Calculated properties

## RhCoZnSn (#216)
DFT-HSE06 results
total magnetic moment per atom: 0.38 μB per atom

## Rh3Ni (#139)
PET-OMat-S (machine-learned potential) results
K_0: 235 GPa

## Pb5Se4Te(100) (#71), 8.7 Å thick layer
DFT (LDA) results
calculated VBM–CBM gap: 0.72 eV

## YZrP2(10-10) (#166), 11.0 Å thick layer
DFT-PBEsol results
work function Φ: 3.81 eV

## Cd4HgSe5 (I-4m2)
Stillinger-Weber (force field) results
lowest optical phonon frequency at Γ (imaginary shown as negative): 46.71 cm-1

## Mg4Au5Cu (#123)
DFT-r2SCAN results
unit-cell edge length a: 3.274 angstrom
c: 15.71 angstrom

## scandium monogermanide(001) (#62), 8.1 Å thick layer
DFT-HSE06 results
electronic density of states near the Fermi level (within about 0.2 eV): 0.627 states/eV per atom

## LuIrSn (P-62m)
PET-OMAD-S (machine-learned potential) results
volume per atom: 19.8 A^3/atom